First-principles data

When rhombohedral ScZn₈In₇P₈S₈ (R3m) is calculated with B3LYP, the enthalpy of formation is -0.7 eV per atom.

When Nd3NS3 (Pnma) is calculated with r2SCAN+rVV10, the enthalpy of formation is -2.3 eV per atom.

We ran r2SCAN+rVV10 on orthorhombic CuAu₆Al₂ (Fmmm) and found that its enthalpy of formation is -0.2 eV per atom.

When rhombohedral ordered Hg₀.₂Cd₀.₈S (R3m) is calculated with optB86b-vdW, the enthalpy of formation is -0.5 eV per atom.

We ran DFT (r2SCAN) on monoclinic Gd₁₂Ta₃NbO₂₈ (C2/m) and found that its enthalpy of formation is -3.6 eV per atom.

We ran DFT (r2SCAN) on hexagonal SrNi₂Al₉ (P6/mmm) and found that its enthalpy of formation is -0.4 eV per atom.

We ran r2SCANh on trigonal La₇Ti₈VSb₈O₄₈ (P312) and found that its enthalpy of formation is -2.8 eV per atom.

When monoclinic AuSi₁₅B₈P₈ (C2) is calculated with DFT (r2SCAN), the enthalpy of formation is -0.1 eV per atom.